{"compound": "Ge", "space_group": "Fd-3m", "system": "tin on a germanium site at a coherent twin boundary (CTB) on (111), defect charge 0, its bulk site taken as zero", "method": "HSE06 on r2SCAN geometries (VASP)", "remark": "not checked against measurements", "site energy at 1.2 Å from the fault center (hexagonal stacking) [eV]": -0.029, "E_site at d = 2.1 Å from the fault center (cubic layer) [eV]": -0.012}